DFT results

Q: What does hybrid DFT (HSE06) give for the Nb(Zr)-Ge(Zr) complex in monoclinic ZrO₂ (charge -2, spin 1/2, about C1 symmetry, nucleus: O with 1 Ge at 1.98 Å, 1 Nb at 2.00 Å and 1 Zr at 2.05 Å, 2.0 Å from the atom with the most spin)?
A: The ¹⁷O isotropic hyperfine coupling constant is 2.90 MHz, the electron–nuclear dipolar coupling constant T for ¹⁷O (A∥ = A_iso + 2T) is -1.31 MHz, the ¹⁷O nuclear quadrupole coupling e²Qq/h is 1.44 MHz, the asymmetry parameter of the electric-field-gradient (EFG) tensor is 0.48, the spin density integrated over the atom's Voronoi cell is 0.006 electrons and the atomic p spin population ρp (PAW sphere) is -0.008 electrons.

Q: What does LAK on r2SCAN geometries give for an O atom (bonded to 1 In, 1 Ga and 2 Zn at 1.91 to 2.14 Å) in amorphous mixed oxide of indium, gallium and zinc in the atomic proportions 3:2:1 (pristine structure from quench run 3) (remark: such values missed their lab check; a learned potential made the glass)?
A: The ¹⁷O QCC (C_Q) is -1.63 MHz.

Q: What does r2SCAN on HSE06 geometries give for Hf on Al's site next to Zn on Al's site in α-Al2O3 (R-3c) (charge -1, spin 1/2, about C1 symmetry, nucleus: Hf with 6 O at 1.96 to 2.20 Å, part of the defect and with the most spin) (remark: hardly checked against measurements for such a metal; the orbital term is left out, and may be large; the isotropic part lacks core polarization)?
A: The isotropic component of the ¹⁷⁷Hf hyperfine tensor is -77.6 MHz and the axial part (A∥ − A_iso)/2 of the ¹⁷⁷Hf hyperfine tensor is -16.7 MHz.

Task: estimate the ωB97M-V/SMD//B3LYP-D4 result for the second intermediate in the aqueous cleavage of the Si-Si bond of SiH2-SiH2 in the ring SiH2(SiH2)5 (a cluster model of amorphous silicon) by HF2⁻ (3 further explicit waters, etchant at 1 mol/L, associative path; at this point: with the bond broken and a new group on the center).
Answer: Si-Si Wiberg bond order (bond to the leaving group) 0.06, q_IAO(central Si) 0.85 e, IAO charge on the leaving Si -0.28 e and new-bond Si–F Wiberg index 0.55

Task: estimate the optB86b-vdW on r2SCAN geometries result for Fe(Ti) in tetragonal Ti₂N (P4₂/mnm, tetragonal).
Answer: local magnetic moment on Fe 1.62 μ_B

Task: estimate the optB88-vdW//rev-vdW-DF2 result for CH₃CHC* dissociation to CH₂CHC* + H* at the (111) surface of platinum (remark: the same calculation in rev-vdW-DF2 missed its lab check).
Answer: intrinsic activation energy of the surface step, from the adsorbed reactant 0.95 eV

Task: estimate the DFT (PBEsol) result for ZnSe (F-43m) (in shear on (111) along [11-2], other stresses relaxed) (remark: not checked against measurements; another distortion may set in much earlier).
Answer: engineering shear strain at peak shear stress 49 %

Task: estimate the hybrid DFT (HSE06) result for Sb on Si's site next to a vacancy of Si in zinc-blende SiGe (F-43m) (an ordered alloy, net spin 2 μB at charge -1 and 1 μB at charge -2) (remark: the same atoms are lower as another defect; the spin is unsure; a lower electronic state was found; it has rearranged away from the named sites; such values missed their lab check).
Answer: lattice relaxation energy in charge state -2, starting from the relaxed structure of charge state -1 0.53 eV

Task: estimate the DFT (r2SCAN) result for an In atom (bonded to 5 O; to 6 O without the defect; 2.44 Å from the defect) at an O vacancy (charge 0; the missing O was bonded to 3 In and 1 Ga; nearest metals In at 1.7 Å, Ga at 2.1 Å, In at 2.3 Å, In at 2.4 Å and Ga at 3.0 Å) in amorphous In-Ga oxide (In:Ga = 1:2) (remark: not checked against measurements; a learned potential made the glass; with the core hole its sign may differ).
Answer: initial-state In 1s core-level binding energy shift relative to the In average in the defect-free film 0.84 eV and initial-state In 1s core-level shift (CLS) from the same atom's binding energy in the pristine structure 0.51 eV

Q: What does rev-vdW-DF2 give for the reaction Ru(EtCp)2* → Ru(EtCp)* + (EtCp)* on Ru(10-15) precovered with 5.9 NH per nm² (slab cell with a surface area of 1.69 nm²) (remark: the barrier may be too high, as the path starts above the reactants' lowest state; the layer rearranges into a higher form than its reference, and a lower one may exist; the search may have missed a lower arrangement of the layer)?
A: The r(Ru···C) of the scissile bond in the transition structure is 2.83 Å, the rigid-slab imaginary frequency at the first-order saddle point, given as a positive number is 120 cm⁻¹, the Bader charge on the adsorbate in the transition state (net) is -0.34 e and the zero-point energy correction to the forward activation energy is -0.02 eV.

Q: What does optB88-vdW//rev-vdW-DF2 give for the reaction Cu(hfac)(cod)* → Cu(cod)* + hfac* on Al-terminated θ-CuAl2(001) precovered with 13.7 H per nm² (1.83 nm² cell, cod: 1,5-cyclooctadiene, hfac: hexafluoroacetylacetonate) (remark: the same calculation in rev-vdW-DF2 missed its lab check on clean surfaces' barriers; the barrier may be too high, as the path starts above the reactants' lowest state; the saddle has no imaginary mode on a rigid slab; the surface itself rearranges; the layer rearranges into a higher form than its reference, and a lower one may exist; may include a further rebuilding of the surface; any barrier to entering the layer is left out)?
A: The transition-state energy referenced to the vapor-phase reactant is -2.88 eV.

Task: estimate the PBEsol on HSE06 geometries result for an O vacancy (charge 0; 3.1 Å into the amorphous SiO2 from the interface; nearest its centre are Si at 1.4 Å, Si at 1.4 Å and O at 2.2 Å) in a stack of a-ZrO₂ on a-SiO₂ (remark: atoms' shifts narrowly missed their lab check; one small model of the interface).
Answer: initial-state contribution to the defect-induced Si 2p binding-energy shift ΔEB of an individual atom 1.4 Å from the defect center (algebraically lower of 2 distinct shifts at that distance) -0.10 eV, initial-state ΔBE(Si 2p) due to the defect (single atom, higher ΔBE of 2 site types 1.4 Å from defect center) 0.04 eV, defect-induced initial-state O 1s CLS of a single atom at 2.2 Å from the centre of the defect 0.20 eV, defect-induced initial-state O 1s CLS of a single atom at 2.5 Å from the centre of the defect 0.00 eV, initial-state contribution to the defect-induced O 1s binding-energy shift ΔEB of an individual atom 2.6 Å from the defect center (algebraically lower of 2 distinct shifts at that distance) -0.05 eV and defect-induced O 1s BE shift without final-state effects (mean of 2 atoms 2.6 Å from the defect center, higher signed value of the 2 site types there) 0.08 eV